{"compound": "alpha-Al2O3", "space_group": "R-3c", "system": "Cu–N defect pair (Cu_i–N_O), q = +1, point group C1", "method": "PBEsol at r2SCAN's lattice", "average N–Al bond length (2 bonds of the defect N, 80-site supercell, single k-point) [Å]": 1.905}